rhombohedral Ag$_{12}$Al$_{2}$Cd$_{3}$Mg$_{3}$ (R$\bar{3}$m, no. 166) by r²SCAN -> mass density 8.29 g/cm^3, ΔE vs. competing phases 17 meV per atom, E$_{coh}$ 2.60 eV/atom, DOS(E$_{F}$) 0.25 per eV per atom